hexagonal Ca3InN3 (P63/m), neutral Ca vacancy (VCa), 28-atom cell, from the pure elements by r2SCAN => formation energy 4.6 eV
orthorhombic ordered In0.2Al0.8N (Imm2) by HSE06 => lattice constant a 3.162 Å, lattice constant b 15.93 Å, lattice constant c 4.475 Å
trigonal Ta4Nb2C3 (P31m), neutral N at an interstitial site (N_i), 27-atom cell by HSE06 => density of states within about 0.4 eV of the Fermi level 0.257 states/eV per atom
orthorhombic Pt2Cu (Cmcm) by rev-vdW-DF2 => formation energy -0.1 eV per atom
NiAs-type SnCu (P63/mmc), Mg substituting for Sn, 1 in 16 by mBEEF (remark: doubtful: it includes the strain energy of another functional's geometry) => substitution energy -0.2 eV
orthorhombic GeO2 (germanium dioxide) (Pna21), (010) surface plane, 7.2 Å film by HSEsol => electron affinity 5.1 eV
CoPtZn2 (Fm-3m), (110) surface, 6.2 Å film by HSE06 => work function 4.7 eV
tetragonal Mg2LaZn4 (I4/mmm) by HISS => density of states within about 0.4 eV of the Fermi level 0.356 states/eV per atom
(100)-oriented monoclinic InGa2P3 surface (C2/m), 17.9 Å film by r2SCAN+D3(BJ) => electron affinity 4.0 eV
(11-20)-oriented rhombohedral ordered Mg0.5Cd0.5Te surface (R3m), 11.4 Å film by HSE06 => surface energy 0.3 J/m²
cubic AuBi (Fm-3m) by r2SCAN => volume 25 Å³ per atom
orthorhombic Ir3Rh5 (Pmm2), neutral Rh vacancy (VRh) (site 2 of 4), 32-atom cell, Rh-rich by PET-OMat-S (machine-learned potential) => formation energy 1.8 eV
tetragonal K2MgSnTe4 (I-42m) by HLE17 => hole mass (harmonic mean over directions) 0.817 m_e
tetragonal CrMn2Co (P4/mmm) by PBEsol (remark: doubtful) => elastic constant C12 143.1 GPa, elastic constant C13 119.5 GPa, elastic constant C33 360.2 GPa, elastic constant C44 110.1 GPa, largest spin moment on one atom 2.315 μB, Poisson's ratio (Hill average) 0.263
K2NiF4-type Rb2NiF4 by r2SCAN+rVV10 => largest spin moment on one atom 1.723 μB
(001)-oriented monoclinic ZrNbNiSi2 surface (C2/m), 8.2 Å film by r2SCAN => surface energy 2.1 J/m²
(001)-oriented orthorhombic KInS surface (Cmcm), 15.0 Å film by r2SCAN+rVV10 => surface energy 0.3 J/m²
orthorhombic Ge2N2O (Cmc21), Br substitutional on N (BrN), 1 in 16 by HSE06 (remark: doubtful: it includes the strain energy of another functional's geometry) => substitution energy 4.5 eV
(0001)-oriented hexagonal RhZn2Ga surface (P63/mmc), 4.0 Å film by HSE12s (remark: doubtful) => density of states within about 0.2 eV of the Fermi level 0.471 states/eV per atom
trigonal ordered Hf1.5Zr0.5BiP (P3m1) by HSE06 (remark: doubtful: it includes the strain energy of another functional's geometry) => formation energy -1.0 eV per atom
(11-20)-oriented trigonal Ru2Co3Ni surface (P3m1), 3.9 Å film by PBEsol => computed band gap 0.0 eV
Rb2Li2ZrTe4 (C2), neutral Te vacancy, 36-atom cell by vdW-DF-C09 => computed widest gap near the Fermi level 1.147 eV, computed gap between filled and empty levels 0.647 eV
monoclinic MgCd5S4Te2 (Cm), Cu substitutional on Cd (CuCd) (site 3 of 5), 1 in 15 by PET-OMAD-S (machine-learned potential) => substitution energy 0.9 eV
rhombohedral UO2F2 (uranyl fluoride) (R-3m), ultrathin sheet, 1 layer by HISS+SOC => ionization energy 11.1 eV